Within hybrid DFT (HSE06), a C-on-O substitution adjacent to a C-on-O substitution (CO–CO) in monoclinic hafnium oxide (P2₁/c) (remark: C_O–C_O(+4) has rearranged away from the named sites; a level of C_O–C_O may be missing) is found to have a binding energy (positive if they attract) (C_O(+1) + C_O(+3) → C_O–C_O(+4)) of 4.28 eV.
Within hybrid DFT (HSE06), N in an interstitial position adjacent to O in an interstitial position (Nᵢ–Oᵢ) in silicon is found to have a binding energy (positive if they attract) (Fermi level at the valence band's top) of 1.93 eV, a binding energy (positive if they attract) (Fermi level at mid-gap) of 1.85 eV, a binding energy (positive if they attract) (Fermi level at the conduction band's bottom) of 1.17 eV and a binding energy (positive if they attract) (between neutral defects) of 1.32 eV.